Computed values

Compound  Case  Functional  Remark  IR intensity per cell with the field normal to the surface [km/mol]
bare Ru(0001)  band of the C-O stretch of O bonded to C and Ru (the lower in wavenumber of 2 such; one mode per cell) at the reacting site after the step W(CO)6 → W(CO)5* + CO*, 1.0 nm² cell  rev-vdW-DF2  not checked against measurements; the product may have lower forms  2.4